DFT results

crystal; space group; theory; result
Na3YTi2Te6; C2/m; r2SCAN+rVV10; "Ti–Te nearest-neighbor distance 2.85 Å; Y–Te nearest-neighbor distance 3.05 Å; Na–Te nearest-neighbor distance 3.09 Å"
Nb4Zn; C2/m; r²SCAN; "Nb–Nb nearest-neighbor distance 2.73 Å; Zn–Zn nearest-neighbor distance 2.73 Å"
Co1 La2 O5; P1; r2SCAN+U; "Co–O nearest-neighbor distance 1.75 Å; La–O nearest-neighbor distance 2.37 Å"
C1 Ga2 Y4; I4/mmm; r²SCAN; "Y–C nearest-neighbor distance 2.44 Å; Y–Ga nearest-neighbor distance 2.88 Å"
Cu6GeMoS8; P63mc; r²SCAN; "Ge–S nearest-neighbor distance 2.25 Å; Mo–S nearest-neighbor distance 2.25 Å; Cu–S nearest-neighbor distance 2.28 Å"
ordered Ta0.5Nb0.5Mn2; F-43m; r²SCAN; "Mn–Mn nearest-neighbor distance 2.45 Å; Nb–Mn nearest-neighbor distance 2.88 Å; Ta–Mn nearest-neighbor distance 2.88 Å"
Np1 O3 Sc1; Pnma; r²SCAN; "Sc–O nearest-neighbor distance 2.10 Å; Np–O nearest-neighbor distance 2.32 Å"
Ag1 Na3 Se6 U2; C2/m; r2SCAN+rVV10; "U–Se nearest-neighbor distance 2.83 Å; Na–Se nearest-neighbor distance 2.92 Å; Ag–Se nearest-neighbor distance 2.94 Å"
Co5 Mo2 Rh1; Amm2; r²SCAN; "Mo–Co nearest-neighbor distance 2.49 Å; Co–Rh nearest-neighbor distance 2.50 Å; Co–Co nearest-neighbor distance 2.51 Å"
As1 Ca2 O7 P1; Cm; r²SCAN; "P–O nearest-neighbor distance 1.53 Å; As–O nearest-neighbor distance 1.66 Å; Ca–O nearest-neighbor distance 2.28 Å"
Ca2 Pd6 Pt3 Sr1; R-3m; r²SCAN; "Pd–Pt nearest-neighbor distance 2.68 Å; Ca–Pd nearest-neighbor distance 3.09 Å; Sr–Pt nearest-neighbor distance 3.13 Å"
Ce2MnCoSb2O2; Pm; r²SCAN; "Ce–O nearest-neighbor distance 2.35 Å; Co–Sb nearest-neighbor distance 2.64 Å; Mn–Sb nearest-neighbor distance 2.65 Å"
Cl1 Cu1 In2 S3; R-3m; r²SCAN; "Cu–S nearest-neighbor distance 2.26 Å; In–S nearest-neighbor distance 2.57 Å; In–Cl nearest-neighbor distance 2.72 Å"
Cs2PbZn2Te4; C2/m; r2SCAN+rVV10; "Zn–Te nearest-neighbor distance 2.59 Å; Pb–Te nearest-neighbor distance 3.23 Å; Cs–Te nearest-neighbor distance 3.80 Å"
Ir1 La2 Zn5; Cmcm; r²SCAN; "Zn–Zn nearest-neighbor distance 2.50 Å; Ir–Zn nearest-neighbor distance 2.55 Å; La–Ir nearest-neighbor distance 3.04 Å"
ScPt2Sn2; P21/m; r²SCAN; "Sc–Pt nearest-neighbor distance 2.60 Å; Pt–Sn nearest-neighbor distance 2.70 Å"